Zr₂GeSiO₈ (I4̄) was studied in PBE, where its computed largest gap near EF equals 3.952 eV and its computed ε(lowest unoccupied) − ε(highest occupied) equals 3.952 eV.
SnSi4C5 (P3m1) was studied in HSEsol, where its computed largest gap near EF equals 1.376 eV and its computed ε(lowest unoccupied) − ε(highest occupied) equals 1.376 eV.